First-principles data

## SnBa2Si2O8 in No. 100
LDA results
average electron effective mass: 0.44 m_0

## ilmenite CdSnO3 in R-3
PBE results
computed energy band gap: 1.2 eV
expt.: band gap 3.07 eV (ilmenite)

## BaSrTi2O6 in P4/mmm, +1.5% biaxial strain in the (100) plane
rigid-ion Morse (force field) results
cell volume per atom: 13 Å³/atom

## rock-salt columbium carbide in No. 225, (001) in-plane biaxial strain of +2.4%
PET-MAD-S 1.6 (machine-learned potential) results
minimum optical phonon frequency ω_min at the Γ point (imaginary modes negative): 375.3 cm^-1